Computed values

PBEsol gives InAl2Si3C3N3 in P31m an electron band mass of 0.35 m₀.